DFT results

We ran PBE+D3(BJ) on an atomically thin sheet of BiSb3Se4Te2 (Pm, no. 6) (thickness of 2 layers) and found that its cleavage energy is 0.4 J/m².

When the CuPt-ordered In0.5Ga0.5Sb (11-20) surface (R3m, no. 160) (d_slab = 11.4 Å) is calculated with PET-OMat-S+D3(BJ) (machine-learned potential), the surface energy is 0.6 J/m².

When the HfNbC2 (11-20) surface (P-6m2, no. 187) (d_slab = 8.0 Å) is calculated with DFT-PBEsol, the surface energy is 3.7 J/m².

When ordered Cd0.5Zn0.5Se0.125Te0.875 (Pm, no. 6) is calculated with DFT-PBE, the lattice constant a is 10.70 Å, the lattice constant b is 4.471 Å, the lattice constant c is 10.71 Å and the β of the conventional cell is 93.44 °.